First-principles data

| compound | symmetry | system | theory | remark | work function Φ [eV] | expt. |
|---|---|---|---|---|---|---|
| C11b NbSi2 | I4/mmm | (001) surface, 8.2 Å film | DFT (PBEsol) | - | 4.33 | NbSi2 (P6222): work function = 4.2 eV |
| PtZrSe2Te2 | - | Bi substitutional on Te (BiTe) (next to 2 Pt and 1 Zr) in a sheet, dopant: Bi, 25% | revPBE | doubtful | 4.85 | - |
| Fe2P-type Pt2Ge | P-62m, no. 189 | (10-10) surface, 11.9-Å-thick slab | DFT (PBE) | - | 5.01 | - |
| TiSi | Cmmm, no. 65 | (010) surface, 10.3-Å-thick slab | WC | - | 3.68 | - |
| RuCo | R-3m, no. 166 | (11-20) surface, 7.7-Å-thick slab | r2SCAN meta-GGA | doubtful | 4.44 | - |
| Fe2KAs2 | I4/mmm, no. 139 | (101) surface, 7.1-Å-thick slab | DFT (PBEsol) | - | 3.98 | - |
| FeMnTe2 | P-3m1, no. 164 | (10-10) surface, 7.0-Å-thick slab | AM05 | - | 4.35 | - |
| ReMoS4 | Cm, no. 8 | two-dimensional (2D) nanosheet, 2 ML | optB88-vdW | - | 4.71 | - |
| NiCrTe2 | - | (11-20)-oriented film, roughly 8 Å in thickness, outermost Te sites occupied by S | DFT (PBE) | doubtful | 5.02 | - |
| AgW3Ta | Cm, no. 8 | (010) surface, 6.8-Å-thick slab | r2SCAN meta-GGA | - | 4.82 | - |
| AuGe2 | Fm-3m, no. 225 | (311) surface, 9.3-Å-thick slab | DFT-LDA | - | 4.65 | - |
| B2 RuHf | - | (110) surface, 11.3-Å-thick slab | DFT (PBE) | - | 4.33 | - |
| Ni2LuGe2 | I4/mmm, no. 139 | (100) surface, 6.0-Å-thick slab | r2SCAN meta-GGA | - | 4.43 | - |
| ScSbSe2Te | R3m, no. 160 | two-dimensional (2D) nanosheet, 2 ML | PBE+D3(BJ) | doubtful | 3.82 | - |
| ZrAl | P-6m2, no. 187 | (11-20) surface, 6.1-Å-thick slab | r2SCAN meta-GGA | - | 3.04 | - |
| Si2CGe | R3m, no. 160 | (11-20) surface, 5.3-Å-thick slab | DFT (PBE) | - | 4.98 | - |
| TiHfS2Se2 | P2/m, no. 10 | two-dimensional (2D) nanosheet, number of layers: 1 | PBE+D3(BJ) | - | 5.46 | - |
| AlIn2Sc2N5 | C2/m, no. 12 | (100) surface, 18.3-Å-thick slab | DFT (PBEsol) | - | 5.12 | - |
| WTa2CN2 | Amm2, no. 38 | (010) surface, 8.8-Å-thick slab | DFT (PBEsol) | - | 4.28 | - |
| Heusler Ga2IrLi | - | (110) surface, 10.6-Å-thick slab | r2SCAN meta-GGA | - | 4.39 | - |
| PtTe | R-3m | (10-11) surface, 13.5 Å film | DFT (PBEsol) | - | 4.75 | - |
| CuSnO2 | P4mm, no. 99 | two-dimensional (2D) nanosheet, 4 ML | PBE+U | - | 5.12 | - |
| PdNiGe2 | Pmn21 | (100) surface, 3.5 Å film | DFT (PBEsol) | - | 4.87 | - |
| TiCoCuAl | P4mm | (110) surface, 4.0 Å film | DFT (PBE) | - | 4.25 | - |
| ZrWGe2Si2 | Amm2 | (010) surface, 7.1 Å film | DFT (PBE) | - | 3.99 | - |
| hexagonal HfB2 | - | (11-20) surface, 9.4-Å-thick slab | DFT (PBEsol) | - | 4.35 | HfB2 (P6/mmm): work function = 3.83 eV |
| fcc Ti | - | (001) surface, 10.3-Å-thick slab | DFT-LDA | - | 4.04 | Ti (P63/mmc): work function = 4.17 eV (photoelectric) |
| C54 TiSi2 | Fddd | (100) surface, 4.8 Å film | DFT-LDA | - | 4.15 | TiSi2 (Fddd): work function = 3.95 eV |
| Li2ZnSi3 | P3m1 | (11-20) surface, 6.1 Å film | DFT (PBEsol) | - | 4.56 | - |
| ordered Ta0.5Nb0.5Ru | P4/mmm, no. 123 | (110) surface, 8.6-Å-thick slab | rVV10 | - | 4.89 | - |
| InSc2N3 | C2/m, no. 12 | (100) surface, 4.8-Å-thick slab | DFT (PBEsol) | - | 4.07 | - |
| rutile VO2 | - | (100) surface, 11.3-Å-thick slab | DFT (PBEsol) | - | 5.78 | VO2 (P21/c): work function = 4.81 eV |